- GdScS3 [Pnma], at 300 K: DFT (r2SCAN) phonon frequency at which cumulative κ_lat reaches 50% of the total 46 cm^-1, phonon frequency at which cumulative κ_lat reaches 90% of the total 224 cm^-1
- Na2ZnGeO4 [Pc], at 300 K: DFT (r2SCAN) size of cubic forces relative to harmonic forces in per cent for classical thermal motion 19, percentage contribution of four-phonon processes to the scattering of heat-carrying phonons 9, tunnelling contribution as a percentage of thermal conductivity 5
- Mg₃ZnO₄ [P4/mmm, #123]: DFT (r2SCAN) hole Fröhlich coupling constant 3.1, Fröhlich coupling constant α_e 1.6
- CuZn2WO6 [P1]: r2SCAN and HSE06 ν of the strongest IR band 510 cm^-1, integrated molar absorption coefficient of the strongest IR band 1000 km/mol, infrared intensity sum 10078 km/mol, highest longitudinal-optic (LO) polar mode frequency 867 cm^-1
- NaTlO2 [R-3m]: DFT (r2SCAN) highest longitudinal-optic (LO) polar mode frequency 468 cm^-1
- Zn2NF [Pna21]: DFT (r2SCAN) (remark: signs depend on the cell's orientation) electronic EO coefficient r51^el -0.44 pm/V, electronic EO coefficient r13^el -0.45 pm/V, electronic EO coefficient r23^el -0.03 pm/V, electronic EO coefficient r42^el -0.02 pm/V, electronic EO coefficient r33^el 0.52 pm/V
- BeP₂ [P2₁/c, #14]: DFT (r2SCAN) effective LO phonon energy ħω_LO 68 meV
- LaSnSbO₆ [P312, #149]: DFT (r2SCAN) lattice dilation term of the bandgap temperature coefficient at 300 K -0.11 meV/K, lattice expansion contribution to the zero-point renormalization of the band gap -48 meV, thermal expansion (TE) correction to the static-lattice bandgap at 300 K -65 meV
- HgB4O7 [Pmn21]: DFT (r2SCAN) (remark: signs depend on the cell's orientation) piezoelectric modulus e15 0.71 C m⁻², piezoelectric modulus e24 0.82 C m⁻², piezoelectric modulus e31 1.28 C m⁻², piezoelectric modulus e32 1.24 C m⁻², piezoelectric modulus e33 0.89 C m⁻²
- K₂SbF₅ [Cmcm, #63], valence-band holes: HSE06 + spin-orbit coupling (remark: The holes are so heavy that they may hop rather than move in bands, which the calculation assumes) thermopower at 300 K for a doping level of 1e+18 cm⁻³ 750 uV/K, thermopower at 300 K for a doping level of 1e+19 cm⁻³ 551 uV/K, thermopower at 300 K for a doping level of 1e+20 cm⁻³ 353 uV/K, thermopower at 300 K for a doping level of 1e+21 cm⁻³ 154 uV/K
- Ag₂Ga₂SeS₃ [C2, #5], at 300 K: DFT (r2SCAN) phonon thermal conductivity along the a axis 0.78 W/(m K), b-axis lattice thermal conductivity 0.79 W/(m K), c-axis lattice thermal conductivity 0.85 W/(m K)
- Na₂Cd₃(P₂O₇)₂ [P1̄, #2], electrons in the conduction band: r2SCAN + spin-orbit coupling thermopower at 900 K for a doping level of 1e+18 cm⁻³ -540 uV/K, thermopower at 900 K for a doping level of 1e+19 cm⁻³ -343 uV/K, thermopower at 900 K for a doping level of 1e+20 cm⁻³ -161 uV/K